Na_{Si} in 4H-silicon carbide (4H polytype, quasi-cubic Si site, charge q = 0, spin moment 3 μ_B, defect density 1 × 10²⁰ cm⁻³, orientational average) was studied in PBEsol (partly with r²SCAN force constants) + T-matrix and Boltzmann transport (remark: the same calculation in r2SCAN missed its lab check; leaves out scattering by the defect's spin or reorientation; the change in the bonds probably reaches beyond the atoms calculated; from a small supercell, whose images affect the defect strongly), where its κ_L (300 K, boundary MFP 20 nm) equals 22.8 W/(m·K), its κ_L (300 K, boundary MFP 100 nm) equals 45.9 W/(m·K) and its κ_L (300 K, boundary MFP 1000 nm) equals 80.5 W/(m·K).
P_{B} in cubic boron nitride (charge state +1, 1 unpaired electron, free-carrier scattering neglected) was studied in HSE06 (partly with r²SCAN force constants) + T-matrix and Boltzmann transport (remark: the same calculation in r2SCAN missed its lab check on dopants that give free carriers; the defect's scattering is probably a little low; leaves out scattering by the defect's spin or reorientation), where its k_L (300 K, defect conc. 1e17 cm⁻³) equals 903 W/(m·K), its lattice thermal conductivity κ_L (300 K, 1e18 defects/cm³) equals 890 W/(m·K), its κ_lat(300 K) at a defect concentration of 1×10¹⁹ cm⁻³ equals 792 W/(m·K), its lattice contribution to the thermal conductivity at 300 K with 1 × 10²⁰ defects per cm³ equals 499 W/(m·K) and its 300 K lattice thermal conductivity at a defect density of 1E21 cm-3 equals 219 W/(m·K).
Within r²SCAN + T-matrix and Boltzmann transport, F_{P} in zinc-blende aluminum phosphide (space group F-43m) (q = +2, F relaxed off-site, no electron–phonon scattering, defect density 1e20 cm⁻³) (remark: this method missed its lab check on dopants that give free carriers; the defect's scattering is probably a little low) is found to have a κ_L (300 K, defect IFC perturbation only) of 40.3 W/(m·K).
Within r²SCAN + T-matrix and Boltzmann transport, Mn_{Al} in wurtzite aluminum nitride (space group P6_3mc) (1×10^20 uncharged defects per cm³, each with 4 unpaired electrons, mean over directions) (remark: this method missed its lab check; leaves out scattering by the defect's spin or reorientation) is found to have a κ_L (300 K, boundary MFP 20 nm) of 28.9 W/(m·K), a κ_L (300 K, boundary MFP 100 nm) of 59.0 W/(m·K) and a κ_L (300 K, boundary MFP 1000 nm) of 96.7 W/(m·K).
Pd on Ge's site in zinc-blende GeSi (space group F-43m) (ordered model, neutral, 1e20 defects/cm³) was studied in r²SCAN + T-matrix and Boltzmann transport (remark: this method missed its lab check; rough, as its electronic state depends on the k-points; the real, disordered material conducts heat much less well; rough, as an atom is too loosely held to be harmonic), where its κ_L (300 K, defect mass perturbation only) equals 95.4 W/(m·K) and its κ_L (300 K, defect IFC perturbation only) equals 23.8 W/(m·K).
Within r²SCAN + T-matrix and Boltzmann transport, the indium monovacancy (V_In) in c-indium oxide (In position of site symmetry C2, defect charge -3, electron-phonon scattering not included) (remark: this method missed its lab check on dopants that give free carriers; the defect's scattering is probably a little low; the change in the bonds probably reaches beyond the atoms calculated; rough, as it's largely extrapolated to long waves; a lower structure may have been missed; this charge state may not be the stable one) is found to have a 300 K lattice thermal conductivity at a defect density of 1E21 cm-3 of 5.09 W/(m·K).
Within PBEsol (partly with r²SCAN force constants) + T-matrix and Boltzmann transport, C on O's site in α-Al2O3 (space group R-3c) (charge -2, no free-carrier scattering, 1e20 defects/cm³, averaged over directions) (remark: the same calculation in r2SCAN missed its lab check on dopants that give free carriers; the defect's scattering is probably a little low; the change in the bonds probably reaches beyond the atoms calculated) is found to have a κ_L (300 K, defect IFC perturbation only) of 31.4 W/(m·K).
Within r²SCAN + T-matrix and Boltzmann transport, V on Ga's site in zinc-blende GaP (space group F-43m) (neutral, 2 unpaired electrons, 1e20 defects/cm³) (remark: this method missed its lab check; leaves out scattering by the defect's spin or reorientation) is found to have a κ_L (300 K, boundary MFP 20 nm) of 7.27 W/(m·K), a κ_L (300 K, boundary MFP 100 nm) of 17.9 W/(m·K) and a κ_L (300 K, boundary MFP 1000 nm) of 39.7 W/(m·K).
Within HSE06 (partly with r²SCAN force constants) + T-matrix and Boltzmann transport, Pt_{Zn} in ZnInGaO4 (indium gallium zinc oxide) (space group R3m) (ordered host, defect charge +2, spin moment 2 μ_B per defect, carrier scattering of phonons omitted, defect density 1E20/cm³, direction-averaged) (remark: the same calculation in r2SCAN missed its lab check on dopants that give free carriers; leaves out scattering by the defect's spin or reorientation; the real, disordered material conducts heat much less well) is found to have a κ_L (300 K, defect mass perturbation only) of 19.2 W/(m·K).
F_{i} in zinc-blende indium phosphide (charge state -1, free-carrier scattering neglected, defect concentration 1 × 10²⁰ cm⁻³) was studied in HSE06 (partly with r²SCAN force constants) + T-matrix and Boltzmann transport (remark: the same calculation in r2SCAN missed its lab check on dopants that give free carriers; the defect's scattering is probably a little low), where its κ_L (300 K, boundary MFP 20 nm) equals 4.35 W/(m·K), its κ_L (300 K, boundary MFP 100 nm) equals 10.5 W/(m·K) and its κ_L (300 K, boundary MFP 1000 nm) equals 23.3 W/(m·K).
Within PBEsol (partly with r²SCAN force constants) + T-matrix and Boltzmann transport, Ce on C's site in C (space group Fd-3m) (neutral) (remark: the same calculation in r2SCAN missed its lab check; rough, as it's largely extrapolated to long waves; from a small supercell, whose images affect the defect strongly) is found to have a 300 K lattice thermal conductivity at a defect density of 1E21 cm-3 of 69.7 W/(m·K).